Simulation summary

reaction Mo((CH3)3CN)2Cl2* → Mo((CH3)3CN)2Cl* + Cl* on Mo(110) precovered with 3.4 C2H5 per nm², simulation cell of 1.75 nm² in the surface plane
functional: rev-vdW-DF2
remark: the saddle has no imaginary mode on a rigid slab
dTS(Mo-Cl), breaking bond: 3.81 Å
Bader charge on the adsorbate in the transition state (net): -1.91 e
zero-point vibrational energy correction to the forward reaction barrier: 0.01 eV

clean bixbyite-type In2O3(111), etch step *OH + *OH → *O + H2O(g) (H2O forming from OH and a neighbouring OH; once the site has reacted with 2 HCl), periodic slab with a lateral area of 1.78 nm²
functional: rev-vdW-DF2//r2SCAN+rVV10
remark: not checked against measurements; a better way to the gas may need less; the initial surface may have a lower form
overall Ea (max. rise from any state to a later one, incl. desorption): 2.48 eV

MgAl2O4 spinel (Fd-3m), W_Mg
functional: r²SCAN
Bader charge of the W atom in charge state +4: 3.03 e
Bader charge of the W atom in charge state +3: 2.69 e
Bader charge of the W atom in charge state +2: 2.33 e
Bader charge of the W atom in charge state +1: 1.84 e
Bader charge of the W atom in charge state 0: 1.35 e
Bader charge of the W atom in charge state -2: 0.16 e

SiH2CH3 adsorbed on a silicon-terminated Mo3Si(110) slab precovered with 7.4 bromine atoms per nm², simulation cell of 1.35 nm² in the surface plane
functional: RPBE//rev-vdW-DF2
remark: the same calculation in rev-vdW-DF2 missed its lab check on clean surfaces
ΔEf (vs. CH4(g), SiH4(g), H2(g)): 1.46 eV
weakening of adsorption relative to the clean surface (positive if weaker): 1.86 eV

Ga2O3 in the amorphous state, one Ne atom, at one cell's bottleneck, in a ring of 4 Ga and 4 O atoms, centred 2.03 Å from the nearest atom of the undisturbed glass, closest contact Ne to O 2.20 Å
functional: r2SCAN+rVV10
remark: a learned potential made the glass
hop distance over the barrier: 5.0 Å
maximum host-atom displacement between the endpoints of the migration step: 0.5 Å
single-hop migration barrier from the shallower site (coarser settings): 1.23 eV
barrier height of that single hop above the lower of its two minima, at coarser numerical settings: 1.31 eV

Sr and Zr co-doped wurtzite AlN (8.33% and 8.33% of cation sites, respectively), cell relaxed to zero stress, single Al40Sr4Zr4N48 SQS, all units switched together via the layered hexagonal phase
functional: r²SCAN
remark: not checked against measurements
barrier height for polarization switching: 271.1 meV per formula unit
E_reversed − E_initial (dopants fixed in place): 25.0 meV per formula unit
Ps along c (ΔP/2): 122.9 μC/cm2

Ti5Si3 (P6_3/mcm), B_i, most favorable site, B 6-fold coordinated to Ti, μ_B referenced to B2H6 consumed and H2 formed
functional: PBEsol on rescaled r2SCAN geometries
remark: not checked against measurements
solution energy E_sol excluding zero-point energy: -1.06 eV
impurity solution energy after r2SCAN zero-point correction: -1.39 eV

ZnTe (F-43m) with P replacing 1.56% of the Te atoms (2.8×10²⁰ cm⁻³), regular array of uncharged dopant atoms, r2SCAN+rVV10-optimized cell of the undoped host, spin-orbit effects omitted
functional: r²SCAN
remark: the same calculation in HSE06 missed its lab check
calculated ΔEg on doping (host-like band edges): -0.022 eV

amorphous Ga-Zn-O with Ga:Zn = 1:2, Zn atom (bonded to 4 O at 1.87 to 2.08 Å), quenched sample no. 7, free of defects
functional: HSE06 on r2SCAN geometries
remark: such values missed their lab check; a learned potential made the glass
⁶⁷Zn NMR quadrupolar coupling parameter C_Q: -31.4 MHz

hydroxylated monoclinic HfO2(-111), with 2.3 terminal OH and 2.3 bridging OH per nm², band of the O-H stretch of hydrogen-bonded OH bonded to two Hf (the higher in wavenumber of 2 such; one mode per cell) at the reacting site after the step O-H* + O-Hf(OH)3* → (O)2Hf(OH)2* + H2O (earlier: HfCl4 binds at O-H and loses Cl as HCl, then H2O replaces the grafted group's Cl with OH, releasing HCl (three times)), 1.3 nm² cell
functional: GGA-PBEsol
remark: such values missed their lab check in r2SCAN+rVV10; the product may have lower forms
harmonic frequency: 3237 cm-1

the reaction Ir(CH2CHCHCH2)* → Ir* + CH2CHCHCH2* on Ir(100)
functional: r2SCAN+rVV10//rev-vdW-DF2
remark: the same calculation in rev-vdW-DF2 missed its lab check
forward barrier Ea,fwd, referenced to the adsorbed reactant: 1.03 eV

amorphous In-Ga-O with In:Ga = 1:2, O atom (bonded to 2 In and 2 Ga at 1.85 to 2.63 Å), quenched sample no. 6, free of defects
functional: r²SCAN
remark: such values missed their lab check; a learned potential made the glass
C_Q(¹⁷O): 3.94 MHz
quadrupolar asymmetry parameter ηQ: 0.88

hydroxyl-covered hexagonal La2O3(0001) bearing 10.0 OH groups per square nanometer, N atom (in C6H18N3Zr; bonded to 2 C and Zr; accepting an H bond from O; one of 3 alike) of the adsorbed product of the step O-H* + Zr(NMe2)4 → O-Zr(NMe2)3* + HNMe2, surface concentration Γ = 0.83 nm⁻²
functional: r2SCAN on r2SCAN+rVV10 geometries
remark: one of several forms of this termination; the surface is metastable, as it has a lower form; the product may have lower forms; a little less sure, as it converged slowly
q_Bader(N) with the core hole (hole charge included): -1.22 e
Bader electrons gained by the adsorbate upon core-hole creation (overestimates the charge transfer): 0.17

an In vacancy near the interface of pseudomorphic In0.5Ga0.5As on InP(001), 8.1 Å into the In0.5Ga0.5As from interface 1, at a site bonded to 4 As
functional: TASK
remark: one site in one model; one charge is only metastable; the defect moves or rebonds away from this site; the same calculation in HSE06 missed its lab check
0/-1 CTL relative to the In0.5Ga0.5As VBM: -0.16 eV

gaseous AlCl2(iPr-amd), name: dichloro(N,N'-diisopropylacetamidinato)aluminium
functional: ωB97M-V//ωB97X-D3(BJ)
remark: the ion is at best metastable
rms radius of the added electron's orbital at the anion equilibrium geometry: 1.9 Å

antipolar orthorhombic Hf0.5Zr0.5O2 (space group Pbca) with an anion-site N fraction of 3.12% and a compensating O-site vacancy fraction of 1.56%, in-plane cell vectors of the polar phase's (001) plane scaled by 0% biaxial strain, own orientation of lowest energy, one special quasi-random Hf16Zr16O61N2 cell
functional: GGA-PBEsol
remark: not checked against measurements
smallest of the three pseudocubic lattice parameters: 5.036 Å
intermediate pseudocubic lattice constant: 5.067 Å
max(apc, bpc, cpc): 5.239 Å